Computed values

Q: What does hybrid DFT (HSE06) give for Y4Ir7Ge6 in No. 229?
A: The formation energy is -1.05 eV/atom.

Experiment gives Ba2Si3O8 (P21/c) a formation enthalpy of -1000.2 kcal/mol (298 K).
Task: estimate the SevenNet-0+D3(BJ) (machine-learned potential) result for Ba2Si3O8 in No. 14.
Answer: formation energy -3.06 eV/atom

Task: estimate the DFT (PBEsol) result for Mg4LaCePtCu in No. 38.
Answer: formation energy -0.36 eV/atom

Q: What does hybrid DFT (HSE06) give for ZnCd7S2Se4Te2 in No. 44?
A: The formation energy is -0.68 eV/atom.

Q: What does DFT (PBEsol) give for MgBeSn2As4 in No. 82?
A: The formation energy is -0.20 eV/atom.

Task: estimate the r2SCAN+D3(BJ) result for InGa5TeSe5 in No. 8.
Answer: formation energy -0.61 eV/atom

Q: What does DFT (r2SCAN) give for Ti6In2O in No. 225?
A: The formation energy is -0.82 eV/atom.

Task: estimate the PET-OMat-S (machine-learned potential) result for TaIr in No. 141.
Answer: formation energy -0.52 eV/atom

Q: What does PET-OMat-S (machine-learned potential) give for Zr2TaSi2 in No. 127?
A: The formation energy is -0.84 eV/atom.

Task: estimate the DFT (PBEsol) result for Cu2Mn2Ga2Se5S in No. 1 (remark: not the ground state).
Answer: formation energy -0.41 eV/atom

Q: What does MACE-MPA-0 (machine-learned potential) give for Fe5Co2Pt2Ni in No. 99?
A: The formation energy is -0.09 eV/atom.

Q: What does r2SCAN+rVV10 give for Co2Ti3Ge4 in C2/m (remark: doubtful: it includes the strain energy of another functional's geometry)?
A: The formation energy is -0.46 eV/atom.